Task: estimate the HSE06 result for the (1 0 0) surface plane of Cu₆SnWSe₈ (F4̄3m) (outermost layer a half-occupied layer of Cu₂Sn, subsurface 4 Se, from the bulk band edges).
Answer: ionisation energy 5.55 eV

Task: estimate the HSE06 result for the (10-11) surface of NiF3 (R-3) (ending in half a plane of Ni over F, from the bulk band edges) (remark: The electron affinity lies outside the usual range, so it may be wrong).
Answer: ionisation energy 11.42 eV

Task: estimate the r2SCAN+rVV10 result for the (110) surface of Mg2CdZnSe4 (I-42m) (ending in Se over 2 Mg, from the bulk band edges).
Answer: ionisation energy 6.12 eV

Task: estimate the r2SCAN result for the (11-23) surface of huntite-type YGa3(BO3)4 (R32) (ending in half a plane of O over half a plane of Ga, B, 2 O, half a plane of O, O, half a plane of B, Ga, 2 O, 2 O, B (out of BO) and 2 Ga, from the bulk band edges).
Answer: ionisation energy 7.75 eV

Q: What does HSE06 give for the (0001) surface plane of InSiTe (R3̄m) (outermost layer Te, subsurface In, from the bulk band edges)?
A: The ionisation energy is 5.02 eV.

Q: What does r2SCAN give for the (101) surface of AgCuIn2S4 (I-4) (ending in Cu over S, from the bulk band edges)?
A: The ionisation energy is 5.52 eV.

Task: estimate the r2SCAN+U result for the (1 0 1̄) surface plane of double perovskite Ca₂FeSbO₆ (outermost layer 2 O, subsurface O, from the bulk band edges).
Answer: ionisation energy 6.27 eV

Task: estimate the r2SCAN+U result for the (112̄0) surface plane of rhombohedral lanthanum nickel manganese oxide (outermost layer O, subsurface O and O, from the bulk band edges).
Answer: ionisation energy 6.05 eV

Task: estimate the HSE06 result for the (1 0 0) surface plane of Eu₂GeB₂O₈ (Pbcn) (outermost layer O, subsurface B, from the bulk band edges).
Answer: ionisation energy 7.93 eV

Q: What does r2SCAN give for the (011) surface of CsReO4 (Pnma) (ending in Cs over O, from the bulk band edges)?
A: The ionisation energy is 6.94 eV.

Q: What does HSE06 give for the (0 0 1) surface plane of SbOF₃ (P1̄) (outermost layer F, subsurface F, from the bulk band edges)?
A: The ionisation energy is 11.23 eV.

Q: What does HSE06 give for the (1 0 0) surface plane of C₆H₇BrN₂O₃Pb (P2₁/c) (outermost layer Br, subsurface H, from the bulk band edges)?
A: The ionisation energy is 6.84 eV.

Q: What does r2SCAN+rVV10 give for the (0001) surface of 1T-HfS2 (P-3m1) (ending in S over Hf, from the bulk band edges)?
A: The ionisation energy is 6.52 eV.

Task: estimate the r2SCAN result for the (1 0 1) surface plane of rutile zinc(II) fluoride (outermost layer F, subsurface Zn, from the bulk band edges).
Answer: ionisation energy 8.47 eV

Task: estimate the r2SCAN+rVV10 result for the (1 0 1̄) surface plane of C₁₀H₁₂FeN₆O₂PdS₄ (P1̄) (outermost layer H, subsurface CN (out of CHN), N, 2 H, a half-occupied layer of C, 2 C, a half-occupied layer of H, H, C, N, CH (out of CHN) and HS, from the bulk band edges).
Answer: ionisation energy 5.36 eV

Q: What does r2SCAN give for the (1 0 0) surface plane of AgSbSe₂F₆ (C2/c) (outermost layer Se, subsurface F, from the bulk band edges)?
A: The ionisation energy is 6.01 eV.

Task: estimate the HSE06 result for the (1 1 0) surface plane of CsAgO (I4/mmm) (outermost layer 2 Cs, subsurface AgO₂, from the bulk band edges).
Answer: ionisation energy 3.70 eV

Q: What does HSE06 give for the (1 0 1) surface plane of chalcopyrite ZnGeSb₂ (I4̄2d) (outermost layer a half-occupied layer of Sb, subsurface Zn, Sb and Ge, from the bulk band edges)?
A: The ionisation energy is 4.31 eV.

Task: estimate the HSE06 result for the (0 0 1) surface plane of wolframite-type manganese(II) molybdate (outermost layer O, subsurface O, from the bulk band edges).
Answer: ionisation energy 7.58 eV

Task: estimate the HSE06 result for the (0 1 0) surface plane of Nd(NH₂SO₃)₃·2H₂O (P1̄) (outermost layer 3 H, subsurface NH₂O, O, N, O, H, HSO, O, S, O and NHSO, from the bulk band edges) (remark: 4f levels left out).
Answer: ionisation energy 8.08 eV

Q: What does HSE06 give for the (1 0 0) surface plane of YGG (YGG) (outermost layer a half-occupied layer of YGa, subsurface 2 O, from the bulk band edges)?
A: The ionisation energy is 7.50 eV.

Task: estimate the HSE06 result for the (11-20) surface of NaN3 (R-3m) (ending in NaN3 over NaN3, from the bulk band edges).
Answer: ionisation energy 6.05 eV

Q: What does r2SCAN give for the (100) surface of CoGeS (P21/c) (ending in S over Co, from the bulk band edges)?
A: The ionisation energy is 5.34 eV.

Task: estimate the HSE06 result for the (101̄0) surface plane of BaMg₂Sb₂ (P3̄m1) (outermost layer a half-occupied layer of Ba, subsurface MgSb, from the bulk band edges).
Answer: ionisation energy 3.18 eV